{"formula": "RbScVCl6", "sg": "P-31c", "xc": "r2SCAN+U+rVV10", "calculated smallest direct band-gap energy E_g,dir [eV]": 2.27}
{"formula": "MgTiPtZn", "sg": "F-43m", "xc": "r2SCAN meta-GGA", "Mg–Pt nearest-neighbor distance [Å]": 2.72, "Mg–Zn nearest-neighbor distance [Å]": 2.72, "Ti–Pt nearest-neighbor distance [Å]": 2.72}
{"formula": "Pd8AlGe2", "sg": "C2/m", "xc": "r2SCAN meta-GGA", "Pd 4d PDOS at E_F (states/eV/Pd atom)": 0.29, "Al 3p PDOS at E_F (states/eV/Al atom)": 0.43, "Ge 4s PDOS at E_F (states/eV/Ge atom)": 0.12, "Ge 4p PDOS at E_F (states/eV/Ge atom)": 0.43}
{"formula": "NaCaBeF5", "sg": "C2/c", "xc": "r2SCAN meta-GGA", "mean atoms-in-molecules (AIM) charge on Na [e]": 0.92, "mean atoms-in-molecules (AIM) charge on Ca [e]": 1.68, "mean atoms-in-molecules (AIM) charge on Be [e]": 1.78, "mean atoms-in-molecules (AIM) charge on F [e]": -0.88}
{"formula": "Ba2AgAl2", "sg": "C2/c", "xc": "r2SCAN meta-GGA", "real part of the dielectric function at 633 nm": -0.34, "absorptive part ε_2 of the complex permittivity for 633 nm light": 17}
{"formula": "Co2HfGa", "sg": "P4/mmm", "xc": "r2SCAN meta-GGA", "maximum ρλ over the transport axes [×10⁻¹⁶ Ω m²]": 21.8, "degree of transport spin polarisation [%]": 87}
{"formula": "Ba2CaWN4", "sg": "Pmmn", "xc": "r2SCAN meta-GGA", "mean atoms-in-molecules (AIM) charge on Ba [e]": 1.42, "mean atoms-in-molecules (AIM) charge on Ca [e]": 1.47, "mean atoms-in-molecules (AIM) charge on W [e]": 2.32, "mean atoms-in-molecules (AIM) charge on N [e]": -1.66}
{"formula": "Hf3IrCu2", "sg": "P-3m1", "xc": "r2SCAN meta-GGA", "remark": "metallic, and in good metals electrons carry most of the heat", "Pugh ratio (K/G)": 2.89, "longitudinal wave speed c_L [km s⁻¹]": 4.09, "shear-wave speed c_s [km s⁻¹]": 1.99, "average elastic wave velocity v_m [km s⁻¹]": 2.23, "Debye temperature θ_D [K]": 259, "minimum phonon thermal conductivity [W m-1 K-1]": 0.68}
{"formula": "TaPd2Au", "sg": "Pmmm", "xc": "r2SCAN meta-GGA", "maximum ρλ over the transport axes [×10⁻¹⁶ Ω m²]": 11.7}
{"formula": "YO(OH)", "sg": "P21/m", "xc": "r2SCAN meta-GGA", "rate of change of the band gap with pressure [meV/GPa]": 29.0, "calculated hydrostatic deformation potential of the gap (dE_g/dlnV) [eV]": -3.36, "calculated volume deformation potential of the minimum direct band gap [eV]": -3.43, "bulk modulus [GPa]": 116}
{"formula": "NaAg2(HF2)F2", "sg": "Fmm2", "xc": "r2SCAN meta-GGA", "E_g (r2SCAN, no SOC) [eV]": 1.22}
{"formula": "Zn2TiF8", "sg": "C2/m", "xc": "r2SCAN meta-GGA", "valence-band hole effective mass at an angle of 5° to the reciprocal axis c* [m0]": 1.6, "effective mass of holes at 5° to the a-axis [m0]": 4.6}
{"formula": "CsBiSe2", "sg": "R-3m", "xc": "r2SCAN shifted to the HSE06 gap with spin–orbit coupling", "n_∞": 3.09, "clamped-ion dielectric permittivity ε(∞)": 9.55, "n(589 nm)": 3.71, "static electronic birefringence": 0.344, "Δn(589 nm)": 0.561, "energy at which direct absorption first reaches 1 per micrometre [eV]": 1.57}
{"formula": "La2NiZnC", "sg": "P4/mmm", "xc": "r2SCAN meta-GGA", "Zn 3d electron count per atom (filled states)": 9.9, "occupied Zn 3d band center relative to the Fermi level [eV]": -7.31, "C 2p electron count per atom (filled states)": 3.3, "occupied C 2p band center relative to the Fermi level [eV]": -3.14}
{"formula": "ScV(PO4)2", "sg": "C2/m", "xc": "HSE06 hybrid DFT", "calculated energy gap [eV]": 3.44}
{"formula": "C14H10Hg2S2", "sg": "P-1", "xc": "HSE06 hybrid DFT", "calculated energy gap [eV]": 2.35}